* YRhC$_{2}$ [Amm2]: LDA (remark: doubtful) average Fermi velocity 3.520 10⁵ m/s
* Lu$_{3}$ScB$_{8}$ [P6/mmm], -1% (11$\bar{2}$0) biaxial strain: PBEsol atomic volume 10.4 A^3/atom
* SiC [Imm2], +1.5% (001) biaxial strain: PBEsol lowest ω$_{opt}$(Γ) (< 0 if imaginary) 306.1 cm-1
* SeO$_{2}$ [Ama2]: HSE12 calculated minimum direct energy gap 5.951 eV
* Cu$_{5}$Ge [R32], under biaxial strain of +2.4% in the (0001) plane, other dimensions fixed: PBEsol lowest ω$_{opt}$(Γ) (< 0 if imaginary) 103.8 cm-1
* Cd$_{3}$Mg$_{3}$S$_{2}$Se$_{4}$ [P$\bar{3}$m1]: HSE06 calculated minimum direct energy gap 1.765 eV, hole eff. mass (directional harmonic avg.) 0.535 m_e
* Ti$_{2}$ZnGe [I4/mmm]: PBEsol+DMFT calculated band gap E$_{g}$ 0.00 eV
* TaMo$_{4}$ [I4/m], +2.4% (001) biaxial strain: r²SCAN strain perpendicular to the (001) plane -1.512 %
* TiNb$_{3}$Ru [R3m]: r²SCAN electronic density of states near the Fermi level (within about 0.4 eV) 0.895 states/eV per atom, maximum phonon frequency at Γ (simulation cell) 259.6 cm-1, energy of mixing ΔE$_{mix}$ (reference states: Ti$_{4}$Ru and Nb$_{4}$Ru, both in space group R$\bar{3}$m) 34.41 meV/atom
* Ca$_{3}$Ga$_{2}$As$_{4}$ [C2/c]: HSE06 heat of formation -0.97 eV/atom
* NiB$_{4}$ [R$\bar{3}$m]: SG4 lowest ω$_{opt}$(Γ) (< 0 if imaginary) 292.8 cm-1
* CsLuSeTe [R3m]: PBE0 calculated band gap E$_{g}$ 2.73 eV
* SrAuZn$_{2}$Ga [Imm2], at the lattice parameters of SrCuZn$_{2}$Ga: LDA electronic density of states near the Fermi level (within about 0.2 eV) 0.441 states/eV per atom
* ZrNb$_{3}$Pd$_{4}$Ga$_{4}$ [Cm]: r²SCAN electronic density of states near the Fermi level (within about 0.4 eV) 0.405 states/eV per atom, maximum phonon frequency at Γ (simulation cell) 263.9 cm-1, energy of mixing ΔE$_{mix}$ (reference states: NbPdGa and ZrPdGa, both in space group I4mm) 1.906 meV/atom
* Sc$_{6}$O [P$\bar{3}$1m]: HSE06 (remark: doubtful: it includes the strain energy of another functional's geometry) heat of formation -0.87 eV/atom
* Si$_{5}$Ge [I$\bar{4}$m2]: HSE06 calculated minimum direct energy gap 1.204 eV